| Compound | Case | Theory | Remark | Result |
|---|---|---|---|---|
| the aqueous cleavage of the Si-Si bond of Si(OH)3-SiH2F (a cluster model of silicon) by water | 3 further explicit waters, in pure water, associative path | LC-ωPBE-D3(BJ)/SMD//B3LYP-D4 | this method missed its lab check | relative Gibbs energy of the pre-reactive complex (25 °C, separated reactants as zero) 13.6 kJ mol⁻¹; activation free energy from the separated reactants to the first transition state (Si–O bond formation) at 25 °C 53.9 kJ mol⁻¹; relative Gibbs energy of intermediate 1 (adduct, 25 °C, separated reactants = 0) 46.4 kJ mol⁻¹; free energy of the second transition state (Si–Si bond breaking with hydrogen transfer) with respect to the isolated reactants at 25 °C 112.8 kJ mol⁻¹; ΔG(separated reactants → Int2) at 25 °C, with the bond cleaved and a new substituent on the central atom 80.6 kJ mol⁻¹; Gibbs free energy of TS3 (3 H transfers) relative to the separated reactants at 25 °C 77.2 kJ mol⁻¹ |
| Si-H bond of Si(SiH₃)F₂-H, a cluster model of Si, cleaved in water by OH⁻ with N(CH₃)₄⁺ | 1 M pre-complexed etchant, +3 explicit H2O, associative route | ωB97M-V/C-PCM//B3LYP-D4 | this method missed its lab check | relative Gibbs energy of the pre-reactive complex (25 °C, separated reactants as zero) 34.2 kJ mol⁻¹; relative Gibbs energy of intermediate 1 (adduct, 25 °C, separated reactants = 0) -71.1 kJ mol⁻¹; ΔG(separated reactants → Int2) at 25 °C, with the bond cleaved and a new substituent on the central atom -9.8 kJ mol⁻¹; ΔG of the product complex vs. separated reactants (25 °C) -161.0 kJ mol⁻¹ |
| the aqueous cleavage of the Si-H bond of Si(OH)3-H by water (helped by NH3) | 3 further explicit waters, etchant at 1 mol/L, associative path | PBE0-D3(BJ)/SMD//B3LYP-D4 | this method missed its lab check | relative Gibbs energy of the pre-reactive complex (25 °C, separated reactants as zero) 11.9 kJ mol⁻¹; activation free energy ΔG‡ from the isolated reactants to TS1 at 25 °C (H transfer with formation of the Si-O bond) 51.4 kJ mol⁻¹; relative Gibbs energy of intermediate 1 (adduct, 25 °C, separated reactants = 0) 41.2 kJ mol⁻¹; G_rel(TS2) at 25 °C (Si–H bond rupture, isolated reactants = 0) 69.7 kJ mol⁻¹; ΔG(separated reactants → Int2) at 25 °C, with the bond cleaved and a new substituent on the central atom 35.7 kJ mol⁻¹; free energy of the H-transfer transition state TS3 relative to the isolated reactants at 25 °C 37.2 kJ mol⁻¹ |
| cleavage of the Si–H bond in SiH(OH)₂-H by aqueous HF | microsolvated by 3 extra waters, 1 mol/L etchant, associative route | ωB97M-V/SMD//B3LYP-D4 | this method missed its lab check | relative Gibbs energy of the pre-reactive complex (25 °C, separated reactants as zero) 19.0 kJ mol⁻¹; free energy of TS1 with respect to the isolated reactants at 25 °C (Si–F formation with 2 H transfers) 52.1 kJ mol⁻¹; Gibbs free energy of the intermediate (adduct) relative to the separated reactants at 25 °C 44.5 kJ mol⁻¹; ΔG‡ of TS2 (Si–H scission with H transfer, 25 °C) measured from the separated reactants 67.1 kJ mol⁻¹; ΔG of the product complex vs. separated reactants (25 °C) -95.3 kJ mol⁻¹ |
| the aqueous cleavage of the Si-N bond of SiF3-NHSiH3 (a cluster model of silicon nitride) by acid hydrolysis with H3O⁺ | no further explicit waters, etchant at 1 mol/L, associative path | LC-ωPBE-D3(BJ)/SMD//B3LYP-D4 | this method missed its lab check; with so few waters the separated reactants lie too high, so the etchant seems too reactive | relative Gibbs energy of the pre-reactive complex (25 °C, separated reactants as zero) 16.8 kJ mol⁻¹; activation free energy from the separated reactants to the first transition state (Si–O bond formation) at 25 °C 24.8 kJ mol⁻¹; Gibbs free energy of the intermediate (adduct) relative to the separated reactants at 25 °C -16.9 kJ mol⁻¹; free-energy change from the separated reactants to the second transition state (Si–N bond scission accompanied by hydrogen transfer) at 25 °C 80.6 kJ mol⁻¹; ΔG of the product complex vs. separated reactants (25 °C) -79.0 kJ mol⁻¹ |
| aqueous cleavage of the Si-O bond of Si-OH at a corner of the cage Si4O6, whose other corners bear H (a cluster model of SiO2) by H3PO4 | microsolvated by 3 extra waters, 1 mol/L etchant, associative route | LC-ωPBE-D3(BJ)/SMD//B3LYP-D4 | this method missed its lab check | relative Gibbs energy of the pre-reactive complex (25 °C, separated reactants as zero) 8.2 kJ mol⁻¹; activation free energy from the separated reactants to the first transition state (Si–O bond formation) at 25 °C 40.1 kJ mol⁻¹ |
| HBr attack on an Al(OH)₂(H₂O)-OAl(OH)₂(H₂O) cluster representing Al₂O₃ with Al–O bond rupture in aqueous medium | direct reaction with 1 M pre-associated etchant without forming an adduct, 3 extra explicit solvent waters | PBE0-D3(BJ)/SMD//B3LYP-D4 | this method missed its lab check; includes the metal's uptake of water; the metal may hold too few waters; forms with a further bridge, which can be much lower, were left out | relative Gibbs energy of the pre-reactive complex (25 °C, separated reactants as zero) -37.2 kJ mol⁻¹; ΔG of the product complex vs. separated reactants (25 °C) -8.5 kJ mol⁻¹ |
| OH⁻-induced Si–Si cleavage of Si(SiH₃)F₂-SiH₃ in water (cluster model for Si) | microsolvated by 6 extra waters, 1 mol/L etchant, associative route | PBE0-D3(BJ)/SMD//B3LYP-D4 | this method missed its lab check | relative Gibbs energy of the pre-reactive complex (25 °C, separated reactants as zero) 27.7 kJ mol⁻¹; relative Gibbs energy of intermediate 1 (adduct, 25 °C, separated reactants = 0) -46.5 kJ mol⁻¹; ΔG(separated reactants → Int2) at 25 °C, with the bond cleaved and a new substituent on the central atom -9.5 kJ mol⁻¹; Gibbs free energy of TS3 (2 H transfers) relative to the separated reactants at 25 °C -15.2 kJ mol⁻¹; ΔG of the product complex vs. separated reactants (25 °C) -140.0 kJ mol⁻¹ |
| HF attack on an In(NH₂)₂(NH₃)-NHIn(NH₂)₂(NH₃) cluster representing InN with In–N bond rupture in aqueous medium | with 3 extra explicit water molecules and 1 M etchant, route where the new group first attaches to the metal | ωB97M-V/SMD//B3LYP-D4 | this method missed its lab check; includes the metal's uptake of water; the metal may hold too few waters; forms with a further bridge, which can be much lower, were left out | relative Gibbs energy of the pre-reactive complex (25 °C, separated reactants as zero) -236.2 kJ mol⁻¹; activation free energy from the separated reactants to the first transition state (In–F bond formation) at 25 °C -221.4 kJ mol⁻¹; Gibbs free energy of the intermediate (bond intact, new non-water ligand on the metal) relative to the separated reactants at 25 °C -242.7 kJ mol⁻¹; G_rel(TS2) at 25 °C (In–N bond rupture, isolated reactants = 0) -189.7 kJ mol⁻¹; ΔG of the product complex vs. separated reactants (25 °C) -214.6 kJ mol⁻¹ |
| HF attack on GeH₃-OH in water with cleavage of the Ge-O bond | microsolvated by 3 extra waters, 1 mol/L etchant, associative route | r²SCAN-D4/SMD//B3LYP-D4 | this method missed its lab check | relative Gibbs energy of the pre-reactive complex (25 °C, separated reactants as zero) 12.0 kJ mol⁻¹; ΔG of the product complex vs. separated reactants (25 °C) 13.6 kJ mol⁻¹ |
| aqueous cleavage of the Zn-O bond of Zn(OH)(H2O)2-OGa(OH)2(H2O) (a cluster model of an oxide of In, Ga, Zn or Sn, such as IGZO or ITO) by HF with H3O⁺ | pathway with the new ligand coordinating to the metal first, 3 additional explicit waters, preformed etchant complex at 1 mol/L | r²SCAN-D4/SMD//B3LYP-D4 | this method missed its lab check; includes the metal's uptake of water; the metal may hold too few waters; forms with a further bridge, which can be much lower, were left out | relative Gibbs energy of the pre-reactive complex (25 °C, separated reactants as zero) -83.7 kJ mol⁻¹; activation free energy from the separated reactants to the first transition state (Zn–F bond formation) at 25 °C -53.3 kJ mol⁻¹ |
| Si-N hydrolysis step in acidic wet etching of SiCN (modeled by the Si(OH)₃-N(CH₃)SiH₃ cluster) with aqueous H₃O⁺ | microsolvated by 3 extra waters, 1 mol/L etchant, associative route | ωB97M-V/C-PCM//B3LYP-D4 | this method missed its lab check | relative Gibbs energy of the pre-reactive complex (25 °C, separated reactants as zero) 8.2 kJ mol⁻¹; activation free energy from the separated reactants to the first transition state (Si–O bond formation) at 25 °C 16.0 kJ mol⁻¹; Gibbs free energy of the intermediate (adduct) relative to the separated reactants at 25 °C 11.5 kJ mol⁻¹; free-energy change from the separated reactants to the second transition state (Si–N bond scission accompanied by hydrogen transfer) at 25 °C 30.4 kJ mol⁻¹; ΔG of the product complex vs. separated reactants (25 °C) -56.9 kJ mol⁻¹ |
| the aqueous cleavage of the Si-C bond of SiF3-CF3 (a cluster model of a low-k film, as made or after a plasma) by HF | 3 further explicit waters, etchant at 1 mol/L, associative path | LC-ωPBE-D3(BJ)/SMD//B3LYP-D4 | this method missed its lab check | relative Gibbs energy of the pre-reactive complex (25 °C, separated reactants as zero) 34.2 kJ mol⁻¹; Gibbs free energy of the intermediate (adduct) relative to the separated reactants at 25 °C -49.0 kJ mol⁻¹; Gibbs energy of TS II relative to the separated reactants, Si–O bond formation, Si–C bond cleavage and H transfer, 25 °C 77.8 kJ mol⁻¹; ΔG of the product complex vs. separated reactants (25 °C) -149.9 kJ mol⁻¹ |
| aqueous oxidation of the Ge-H bond of Ge(GeH3)3-H (a cluster model of germanium) by H2O2 with F⁻ | 3 additional explicit water molecules, 1 M preassociated etchant, single-step oxidation | ωB97M-V/C-PCM//B3LYP-D4 | this method missed its lab check | relative Gibbs energy of the pre-reactive complex (25 °C, separated reactants as zero) 37.2 kJ mol⁻¹; ΔG of the product complex vs. separated reactants (25 °C) -313.0 kJ mol⁻¹ |
| aqueous cleavage of the Si-O bond of Si(OH)3-OAs(OH)2 (a cluster model of arsenic-doped oxide) by OH⁻ with N(CH3)4⁺ | 1 M pre-complexed etchant, +3 explicit H2O, associative route | ωB97M-V/C-PCM//B3LYP-D4 | this method missed its lab check | relative Gibbs energy of the pre-reactive complex (25 °C, separated reactants as zero) -44.1 kJ mol⁻¹; activation free energy ΔG‡ from the isolated reactants to TS1 at 25 °C (H transfer with formation of the Si-O bond) 13.4 kJ mol⁻¹; Gibbs free energy of the intermediate (adduct) relative to the separated reactants at 25 °C -12.3 kJ mol⁻¹; G_rel(TS2) at 25 °C (Si–O bond rupture, isolated reactants = 0) -0.8 kJ mol⁻¹; ΔG of the product complex vs. separated reactants (25 °C) -40.8 kJ mol⁻¹ |
| Si-N cleavage reaction in the SiN_x wet etch by aqueous H₃PO₄ (model cluster SiF₃-N(SiH₃)₂) | microsolvated by 6 extra waters, 1 mol/L etchant, associative route | ωB97M-V/C-PCM//B3LYP-D4 | this method missed its lab check | relative Gibbs energy of the pre-reactive complex (25 °C, separated reactants as zero) 38.8 kJ mol⁻¹; activation free energy ΔG‡ from the isolated reactants to TS1 at 25 °C (H transfer with formation of the Si-O bond) 42.3 kJ mol⁻¹; relative Gibbs energy of intermediate 1 (adduct, 25 °C, separated reactants = 0) 28.2 kJ mol⁻¹; free energy of the hydrogen-transfer transition state TS2 with respect to the isolated reactants at 25 °C 48.7 kJ mol⁻¹; ΔG of the second intermediate vs. separated reactants (adduct, 25 °C) 21.8 kJ mol⁻¹; Gibbs free energy change from the isolated reactants to transition state 3 (silicon–nitrogen bond scission) at 25 °C 50.8 kJ mol⁻¹ |
| GeH(SiH₃)₂-OH + OH⁻ Ge-O bond-cleavage step in water, on a cluster model of SiGe | microsolvated by 3 extra waters, 1 mol/L etchant, associative route | LC-ωPBE-D3(BJ)/SMD//B3LYP-D4 | this method missed its lab check | relative Gibbs energy of the pre-reactive complex (25 °C, separated reactants as zero) 13.8 kJ mol⁻¹; activation free energy ΔG‡ from the isolated reactants to TS1 at 25 °C (H transfer with formation of the Ge-O bond) 37.2 kJ mol⁻¹; Gibbs free energy of the intermediate (adduct) relative to the separated reactants at 25 °C 37.3 kJ mol⁻¹; free-energy change from the separated reactants to the second transition state (Ge–O bond scission accompanied by hydrogen transfer) at 25 °C 41.8 kJ mol⁻¹; ΔG of the product complex vs. separated reactants (25 °C) 13.2 kJ mol⁻¹ |
| HCl attack on an In(OH)₂(H₂O)-OIn(OH)₂(H₂O) cluster representing In₂O₃ with In–O bond rupture in aqueous medium | pathway with the new ligand coordinating to the metal first, 3 additional explicit waters, preformed etchant complex at 1 mol/L | r²SCAN-D4/SMD//B3LYP-D4 | this method missed its lab check; includes the metal's uptake of water; the metal may hold too few waters; forms with a further bridge, which can be much lower, were left out | relative Gibbs energy of the pre-reactive complex (25 °C, separated reactants as zero) -109.3 kJ mol⁻¹; activation free energy from the separated reactants to the first transition state (In–Cl bond formation) at 25 °C -89.3 kJ mol⁻¹; Gibbs free energy of the intermediate (bond intact, new non-water ligand on the metal) relative to the separated reactants at 25 °C -125.0 kJ mol⁻¹; G_rel(TS2) at 25 °C (In–O bond rupture, isolated reactants = 0) -95.6 kJ mol⁻¹; ΔG of the product complex vs. separated reactants (25 °C) -98.5 kJ mol⁻¹ |
| Ge-Si hydrolysis step in acidic wet etching of SiGe (modeled by the GeH(SiH₃)₂-SiH₃ cluster) with aqueous H₃O⁺ | 3 extra explicit H2O, [etchant] = 1 M, direct route, no adduct | ωB97M-V/C-PCM//B3LYP-D4 | this method missed its lab check | relative Gibbs energy of the pre-reactive complex (25 °C, separated reactants as zero) 46.0 kJ mol⁻¹; G_rel of the TS (Ge–O formation + Ge–Si scission + 2 H transfers, 25 °C, zero at isolated reactants) 207.9 kJ mol⁻¹; ΔG of the product complex vs. separated reactants (25 °C) 48.4 kJ mol⁻¹ |
| the aqueous cleavage of the Si-O bond of Si(OH)3-OH by HF | 4 further explicit waters, etchant at 1 mol/L, associative path | PBE0-D3(BJ)/SMD//B3LYP-D4 | this method missed its lab check | relative Gibbs energy of the pre-reactive complex (25 °C, separated reactants as zero) 13.6 kJ mol⁻¹; activation free energy from the separated reactants to the first transition state (Si–F bond formation) at 25 °C 60.1 kJ mol⁻¹; relative Gibbs energy of intermediate 1 (adduct, 25 °C, separated reactants = 0) 33.8 kJ mol⁻¹; ΔG of the second intermediate vs. separated reactants (adduct, 25 °C) 22.0 kJ mol⁻¹; Gibbs free energy change from the isolated reactants to transition state 3 (silicon–oxygen bond scission) at 25 °C 31.2 kJ mol⁻¹; ΔG of the product complex vs. separated reactants (25 °C) -6.4 kJ mol⁻¹ |
| the aqueous oxidation of the Ge-Si bond of Ge(OH)-Si at a corner of a ten-atom cage cut from silicon and capped with H, as on a (111) face, with Si elsewhere (a cluster model of SiGe) by H2O2 | 3 further explicit waters, etchant at 1 mol/L, multistep oxidation | LC-ωPBE-D3(BJ)/SMD//B3LYP-D4 | this method missed its lab check | relative Gibbs energy of the pre-reactive complex (25 °C, separated reactants as zero) 18.0 kJ mol⁻¹; free energy of TS1 with respect to the isolated reactants at 25 °C (Si–O formation with 3 H transfers) 83.5 kJ mol⁻¹; Gibbs energy at 25 °C of intermediate 1 (bond not yet cleaved) with respect to the infinitely separated reactants 82.4 kJ mol⁻¹; G_rel(TS2) at 25 °C (Ge–Si bond rupture, isolated reactants = 0) 108.3 kJ mol⁻¹; second-intermediate free energy ΔG measured from the separate reactants at 25 °C (bond ruptured, nothing bound in its place) 83.1 kJ mol⁻¹; Gibbs energy of the third transition state relative to the separated reactants (Ge-O forms, O-O breaks and 2 H transfers, 25 °C) 121.3 kJ/mol |
| oxidation of the Si–Ge bond in the SiGe cluster model SiF₃-Ge(SiH₃)₃ by H₂O₂ in aqueous solution | reactants plus 3 explicit H2O, etchant conc. 1 M, multistep oxidative route | r²SCAN-D4/SMD//B3LYP-D4 | this method missed its lab check | relative Gibbs energy of the pre-reactive complex (25 °C, separated reactants as zero) 28.1 kJ mol⁻¹; activation free energy ΔG‡ from the isolated reactants to TS1 at 25 °C (H transfer with formation of the Si-O bond) 18.9 kJ mol⁻¹; Gibbs free energy of the intermediate (adduct) relative to the separated reactants at 25 °C 12.9 kJ mol⁻¹; relative Gibbs energy of TS2 at 25 °C (forming Ge–O, breaking Si–Ge and O–O, transferring H, separated reactants = 0) 9.2 kJ mol⁻¹; ΔG of the product complex vs. separated reactants (25 °C) -430.2 kJ mol⁻¹ |
| the aqueous oxidation of the Si-H bond of SiH2(CH3)-H (a cluster model of hydrogen-rich SiC or SiCO) by H2O2 | 3 further explicit waters, etchant at 1 mol/L, one-step oxidation | ωB97M-V/C-PCM//B3LYP-D4 | this method missed its lab check | relative Gibbs energy of the pre-reactive complex (25 °C, separated reactants as zero) 33.3 kJ mol⁻¹; ΔG(separated reactants → TS, 25 °C) for concerted formation of Si–O and H–O and cleavage of Si–H and O–O 146.5 kJ mol⁻¹; ΔG of the product complex vs. separated reactants (25 °C) -405.7 kJ mol⁻¹ |
| water attack on cluster-modeled SiO₂ (SiF₃-OSi(OH)₃) with Si-O bond rupture in aqueous solution | associative mechanism, in pure water, 6 extra water molecules treated explicitly | ωB97M-V/C-PCM//B3LYP-D4 | this method missed its lab check | relative Gibbs energy of the pre-reactive complex (25 °C, separated reactants as zero) 10.2 kJ mol⁻¹; activation free energy from the separated reactants to the first transition state (Si–O bond formation) at 25 °C 18.6 kJ mol⁻¹; relative Gibbs energy of intermediate 1 (adduct, 25 °C, separated reactants = 0) -0.1 kJ mol⁻¹; ΔG of the second intermediate vs. separated reactants (adduct, 25 °C) 1.5 kJ mol⁻¹; free energy of the H-transfer transition state TS3 relative to the isolated reactants at 25 °C 28.9 kJ mol⁻¹; G_rel of the 3rd intermediate (adduct, T = 25 °C, zero at isolated reactants) 22.2 kJ mol⁻¹ |